Calculated properties

crystal	symmetry	case	theory	remark	cell spin magnetic moment [μ_B]	largest local magnetic moment (spin contribution) [μ_B]
Sn₃Ge₂SiN₈	Pm	carbon-for-nitrogen substitution (site 8 of 8), 12.5% C-doped	PW91	-	1	0.567
zinc-blende GaAs	F-43m	neutral Ga-on-As antisite, 54-atom cell	DFT-PBE	doubtful: the moment doesn't fit the electron count, so bands are partly filled on this k-mesh	0.749	0.074
K₂CdSiSe₄	I-4	bismuth-for-cadmium substitution, 1 out of 4	DFT-r2SCAN	-	1	0.289
alpha-BeCl2	Ibam	Te substituting for Cl, 12.5% Te	r²SCAN+D3(BJ)	-	1	0.492